Calculated properties

[PBEsol on r2SCAN+rVV10 geometries] t-Hf0.5Zr0.5O2 (101) slab in vacuum (P42/nmc, 6 cation layers), indexed on a 3.6 × 3.6 × 5.2 Å cell, Hf and Zr in alternate planes, bare, doped with 1 Y for Hf and 1 interstitial H per 45 Å² cell, dopants in the outermost cation layer (remark: the same calculation in r2SCAN+rVV10 missed its lab check; the doped film is only metastable with the dopants in the middle): segregation energy relative to the middle of the film (negative = favorable) = -2.082 eV per Y